First-principles data

When neutral antisite cadmium on the zinc sublattice (site 2 of 2) in ordered Cd$_{0.5}$Zn$_{0.5}$S in P3m1 (relative to the pure elements, supercell of 32 atoms) is calculated with PW91 (remark: doubtful: it includes the strain energy of another functional's geometry), the defect formation energy is 0.49 eV.

We ran r2SCAN+D3(BJ)-ATM on a sheet of Bi$_{3}$Sb$_{3}$Se$_{4}$Te$_{5}$ in Cm (1-layer) (remark: doubtful: it includes the strain energy of another functional's geometry) and found that its formation enthalpy is -0.23 eV atom⁻¹.

When a sheet of Al$_{2}$PbGeI$_{2}$ in P3m1 (2-layer) is calculated with PBE+D3(BJ), the calculated band gap E$_{g}$ is 0.00 eV.

When a (001) film of CuAuSn (~13 Å thick, outermost Sn replaced by Pb) is calculated with DFT (PBE), the density of electronic states g(E) within roughly 0.2 eV on either side of the Fermi level is 0.424 states/eV per atom.

We ran DFT (PBE) on an antimony dopant on a tellurium site in a sheet of B$_{2}$CTe (with 25% antimony) and found that its density of electronic states g(E) within roughly 0.4 eV on either side of the Fermi level is 0.199 states/eV per atom.

When ordered LiFeP$_{0.5}$As$_{0.5}$ in P4mm is calculated with DFT-LDA, the density of electronic states g(E) within roughly 0.4 eV on either side of the Fermi level is 0.535 states/eV per atom.

We ran revPBE+D3(BJ) on a sheet of 4H-GaSe (1-layer) and found that its ionization potential (IP) is 5.66 eV. In the lab, GaSe (phase not stated) shows an ionisation energy of 5.4 eV.

When polar orthorhombic ZrO$_{2}$ (100) (10.5 Å thick) is calculated with DFT (PBEsol), the ionization potential (IP) is 7.34 eV.

When the (10-10) surface of CoPd in R-3m (4.6 Å film) is calculated with DFT (PBEsol), the surface energy per unit area is 2.03 J/m².

We ran optB88-vdW on ordered Hf$_{0.5}$Zr$_{0.5}$O$_{2}$ (100) in I$\bar{4}$m2 (4.0 Å thick) and found that its calculated minimum direct band gap is 4.378 eV.

We ran PET-OMat-S (machine-learned potential) on In$_{2}$Al$_{5}$ (100) in C2/m (4.5 Å thick) and found that its surface energy per unit area is 0.78 J/m².

When a sheet of ordered ZrSnS$_{2.5}$Se$_{1.5}$ in Pm (2-layer) is calculated with DFT-LDA (remark: doubtful), the work function is 6.17 eV.

When ZnCd$_{2}$Ga$_{2}$GeO$_{8}$ in Cm is calculated with DFT (PBE), the calculated band gap E$_{g}$ is 0.58 eV.

We ran DFT (PBE) on a tantalum dopant on a hafnium site in Hf$_{2}$TiN$_{3}$ in Immm (with 10% tantalum) and found that its density of electronic states g(E) within roughly 0.4 eV on either side of the Fermi level is 0.392 states/eV per atom.

We ran DFT (PBEsol) on a neutral Si-on-Ni antisite in Ni2MnSi in Fm-3m (32-atom cell) and found that its average nearest-neighbor outward relaxation at the defect site is 0.047 Å and its largest atomic shift in the host crystal is 0.121 Å.

When a neutral nitrogen vacancy defect in ordered Hf$_{0.5}$Zr$_{0.5}$N in P$\bar{6}$m2 (36 atoms/cell) is calculated with DFT (PBE), the average nearest-neighbor outward relaxation at the defect site is 0.034 Å and the largest atomic shift in the host crystal is 0.090 Å.

We ran r2SCAN+rVV10 on FeB-type TiSi (100) (6.5 Å thick) and found that its ionization potential (IP) is 3.02 eV.

We ran r2SCAN+D4 on Li$_{2}$SiO$_{3}$ (110) in Cmc2$_{1}$ (13.7 Å thick) and found that its electron affinity (EA) is 2.01 eV.

We ran revPBE+D3(BJ) on a sheet of BiSbSeTe$_{2}$ in R3m (1-layer) and found that its calculated band gap E$_{g}$ is 0.80 eV.

We ran r2SCAN meta-GGA on YScGa$_{2}$O$_{6}$ in R3 and found that its electron band mass is 0.42 m_e.

When L21 Co$_{2}$FeAl is calculated with DFT (PBEsol), the a is 5.642 Å, the crystal density is 7.422 g/cc, the average nearest-neighbor distance is 2.443 Å and the smallest interatomic separation is 2.443 Å. Measurements on Co2FeAl (Fm-3m) find a = 5.73 Å (bulk).

We ran RPBE on the (11-20) surface of GaAlNP in P3m1 (5.2 Å film) and found that its ionization potential (IP) is 5.27 eV.

We ran r2SCAN meta-GGA on Ta$_{2}$NbP$_{3}$ in P$\bar{6}$2m and found that its density of electronic states g(E) within roughly 0.2 eV on either side of the Fermi level is 0.161 states/eV per atom.

We ran DFT (PBE) on RuNiGe$_{2}$ (100) in P2$_{1}$ (4.8 Å thick) and found that its density of electronic states g(E) within roughly 0.2 eV on either side of the Fermi level is 0.453 states/eV per atom.

When a sheet of ordered BiSbS$_{1.5}$TeSe$_{0.5}$ in Cm (2-layer) is calculated with SCAN (remark: doubtful), the electron affinity (EA) is 4.46 eV.

We ran optB88-vdW on ordered NbAs$_{0.5}$P$_{0.5}$ (010) in Imm2 (6.9 Å thick) and found that its work function is 4.85 eV.

When Ga substituting for Ge (site 1 of 2) in Ge3Si3N8 in C2 (1 in 6) is calculated with WC (remark: doubtful: it includes the strain energy of another functional's geometry), the energy of substitution is 0.99 eV.

We ran RPBE on the (11-20) surface of TaNbC2 in P-6m2 (9.1 Å film) (remark: doubtful: it includes the strain energy of another functional's geometry) and found that its surface energy per unit area is 2.30 J/m².

When neutral antisite silicon on the tin sublattice (next to 2 Si and 2 Sn) in ordered Sn$_{0.375}$Si$_{0.625}$ in P1 (Si-rich environment, 32 atoms per supercell) is calculated with DFT (PBEsol), the defect formation energy is 0.08 eV.

We ran DFT (PBEsol) on TiMoN in P3m1 and found that its lowest zone-center optical phonon frequency (negative if imaginary) is 197.3 cm-1.

When ordered MgGe$_{0.5}$Si$_{0.5}$N$_{2}$ in Pc is calculated with PBEsol+D3, the electron band mass is 0.29 m_e.

We ran DFT-LDA on L12 Ni$_{3}$Si (111) (8.1 Å thick) (remark: doubtful: it includes the strain energy of another functional's geometry) and found that its surface energy per unit area is 2.43 J/m².